* aqueous [PtCl3(OH)3]²⁻, octahedral, singlet: B3LYP-D4/C-PCM with no outer waters r(Pt–Cl) 2.385 Å, r(Pt-OH) 2.015 Å